Calculated properties

Crystal; System; Functional; Remark; Result
monoclinic ZrO2; H in an interstitial position next to substitutional Hf on the Zr site (H_{i}–Hf_{Zr}), charge +1, atom: Hf with 7 O at 2.07 to 2.18 Å and 1 H at 2.35 Å, part of the defect; HSE06 ΔSCF on r²SCAN geometries; "such values missed their lab check, which had only other elements; the frozen core may make Hf's shifts 10 to 20% too large"; Hf 4f XPS chemical shift vs. Hf on the Zr site (q = 0) 0.33 eV
β-Ga2O3 (C2/m) with 4.17% Lu occupancy of the Ga sublattice (N_Lu = 1.6×10²¹ cm⁻³); periodic array of neutral dopants, site beside 6 O, at the undoped r2SCAN lattice, site symmetry m, no spin-orbit coupling; DFT-r2SCAN; not checked against measurements; "zone-folding-corrected conduction-band group velocity relative to the undoped band's, at the Fermi level that one electron per dopant would give 1; fraction of spectral weight remaining in the unfolded conduction band at the one-electron-per-dopant filling level 96 %; Lu character of the conduction band at the Fermi level corresponding to one electron per dopant 0.8 %; pre-doping CB weight on the replaced atom at EF for 1 e⁻ per dopant 2.0 %"
the reaction Si2Cl6* → SiCl2SiCl3* + Cl* on Si-terminated PtSi(011) (axes b < a < c) precovered with 17.7 Pt per nm²; 1.58 nm² cell; optB88-vdW//rev-vdW-DF2; "the same calculation in rev-vdW-DF2 missed its lab check on clean surfaces' barriers; it binds differently on the clean surface"; transition-state energy relative to that on the clean surface, both referenced to the gas phase -0.57 eV
SiH3N(CH3)2 adsorbed on Si-terminated MnP-type RhSi(011) (axes b < a < c) precovered with 3.8 N(CH3)2 per nm²; 1.58 nm² cell; optB88-vdW//rev-vdW-DF2; "the same calculation in rev-vdW-DF2 missed its lab check on clean surfaces; an adsorbed state may be short-lived; it may split as it lands"; chemisorption or physisorption energy (negative if bound) -0.51 eV
a-InGaZnO (In:Ga:Zn = 1:1:4); "O atom (bonded to 3 Zn; 3.73 Å from the defect) at an O vacancy with one H 2.9 Å away (charge -1; as H on metal; the missing O was bonded to 4 Zn; the metals nearest to the vacant site are Zn at 1.1 Å, Zn at 1.6 Å, Zn at 2.2 Å, Zn at 3.2 Å and Zn at 3.3 Å)"; LAK on r²SCAN geometries; "such values missed their lab check; a learned potential made the glass; metals trap two of the electrons, and in HSE06 such forms are almost never as stable as charge +1; includes a lasting rearrangement of the glass"; ¹⁷O QCC (C_Q) 3.94 MHz
amorphous In-Zn oxide (In:Zn = 5:1); "O atom (bonded to 4 In; 2.98 Å from the defect) at interstitial H (charge -1; as a hydroxyl; nearest metals In at 2.6 Å, In at 2.6 Å, In at 2.7 Å, Zn at 2.9 Å and In at 2.9 Å)"; HSE06 on r²SCAN geometries; "such values missed their lab check; a learned potential made the glass; it may ionize in a larger cell; metals trap two of the electrons, and in HSE06 such forms are almost never as stable as charge +1; includes a lasting rearrangement of the glass"; ¹⁷O QCC (C_Q) -2.07 MHz
diffusion of O through the fcc Ag lattice; -; DFT-PBEsol; the same calculation in r2SCAN missed its lab check; "relative stability of substitutional O (energy above the lowest-energy O state there) 0.25 eV; energy of interstitial O above the most favourable O configuration there 0.00 eV"
near-interface Si vacancy in HfO2/Si(001); 3.0 Å into the Si from interface 2, the lower (001) face of Si against HfO2, at a site bonded to 4 Si, Fermi level at the VBM of Si, against Si; HISS; "one site in one model; not converged with the cell's size; not checked against measurements"; defect formation energy in charge state +2 3.46 eV
near-interfacial V_O defect containing 2 added F atoms, a-La2O3 on a-SiO2; 0.5 Å into the amorphous La2O3 from interface 1; TASK; "one site in one model; a metastable level in HSE06; the glass itself may hold the carrier; the same calculation in HSE06 missed its lab check"; (0/-1) charge transition level above the VBM of amorphous La2O3 4.56 eV
θ-Al2O3; H in an interstitial position next to a vacancy on the Al sublattice (H_{i}–V_{Al}), charge -1, spin 1/2, on the Al site with 4 O at a mean 1.77 Å, about Cs symmetry, nucleus: Al with 6 O at 1.85 to 2.04 Å, 1.89 Å from the atom with the most spin, mean of 2 alike; PBEsol on HSE06 geometries; -; "aluminum-27 nuclear quadrupole coupling eQV_zz/h 3.37 MHz; atomic spin population (Voronoi partitioning) -0.004 electrons"
amorphous oxide of In and Zn in the atomic ratio 1:2; "Zn atom (bonded to 4 O; 3.19 Å from the defect) at interstitial H (charge -1; as H on metal; nearest metals Zn at 1.8 Å, In at 2.0 Å, Zn at 2.8 Å, Zn at 3.0 Å and In at 3.0 Å)"; LAK on r²SCAN geometries; "such values missed their lab check; a learned potential made the glass; usually not the lowest form at this charge"; ⁶⁷Zn NMR quadrupolar coupling parameter C_Q 18.9 MHz
beta-Ga2O3; substitutional Zn on the Ga site next to substitutional Hf on the Ga site (ZnGa–HfGa), charge +1, spin 1/2, on the Ga site with 4 O at a mean 1.84 Å and the Ga site with 6 O at a mean 2.00 Å, about C1 symmetry, nucleus: Ga with 6 O at 1.92 to 2.06 Å, 2.02 Å from the atom with the most spin; DD-PBE0 on HSE06 geometries; the sign means little, as η is near 1; nuclear quadrupole coupling constant (NQCC) of gallium-69 10.1 MHz